GFN1-xTB (tight binding) predicts that ordered Si0.25Ge0.75 (P-6m2, No. 187) ([1-100] axis strained uniaxially by -1%) has a total energy per atom referenced to zero strain of 0.744 meV per atom and a σ_uniaxial (tensile > 0) of -0.988 GPa.